Simulation summary

Formula, Symmetry, System, Theory, Remark, VBM depth below vacuum [eV]
Rb2HgGeSe4, I-4, "(100) surface, 3.9 Å film", mBEEF, -, 5.61
ZnAs2F12, P-1, "2D sheet, layer number N = 1", rVV10, -, 10.70
barium gold antimonide (Ba2AuSb), -, "(110) slab, ≈12-Å-thick layer with the outermost Sb substituted by P, indices in the ordered crystal's lattice basis", DFT (PBEsol), -, 2.96
ordered InTe0.5Se0.5, P-3m1, "2D sheet, layer number N = 1", PBEsol+D3(BJ), doubtful, 5.42